First-principles data

wurtzite AlN, Zr_{Al}–Ti_{Al}, charge -1, spin 1/2, about Cs symmetry, nucleus: Al with 4 N at 1.85 to 1.91 Å, 4.08 Å from the atom with the most spin, mean of 2 alike by HSE06 (remark: the ground state is unsure; the isotropic part lacks core polarization) => principal ²⁷Al hyperfine coupling of smallest magnitude -6.99 MHz, intermediate-magnitude principal value of the ²⁷Al hyperfine tensor -10.7 MHz, largest-magnitude principal component of A(²⁷Al) -11.9 MHz